We ran HSE06 on SnGe4Si (I-4m2) and found that its computed band gap is 0.6 eV.